Calculated properties

a substrate-free Hf0.5Zr0.5O2 film with a thickness of 8 cation layers, cut parallel to the (011) plane of the polar Pca21 crystal (polarization along c, alternating Hf/Zr cation planes, 37 Å² surface cell with 3 O added per face in a peroxo configuration) was studied in r²SCAN+rVV10 (remark: not checked against measurements), where its mean QTAIM charge of the cations in cation plane 1 from the surface at the positive end of the polarization equals 2.60 e, its mean QTAIM charge of the cations in cation plane 2 from the surface at the positive end of the polarization equals 2.67 e, its mean QTAIM charge of the cations in cation plane 3 from the surface at the positive end of the polarization equals 2.66 e, its mean QTAIM charge of the cations in cation plane 4 from the surface at the positive end of the polarization equals 2.67 e, its mean QTAIM charge of the cations in cation plane 5 from the surface at the positive end of the polarization equals 2.67 e and its mean QTAIM charge of the cations in cation plane 6 from the surface at the positive end of the polarization equals 2.67 e.